DFT results

r2SCAN meta-GGA run on Al3Ag2Sr in P6/mmm, hexagonal, (10-10) facet, Ag termination above 2 Al finished: work function = 4.29 eV
HSE06 hybrid DFT run on MgSO4·H2O in C2/c, Sm on Mg's site (remark: 4f levels left out) finished: transition level above valence band (+1/-1) = 4.79 eV, transition level below conduction band (+1/-1) = 2.88 eV, transition level above valence band (-1/-3) = 5.44 eV, transition level below conduction band (-1/-3) = 2.23 eV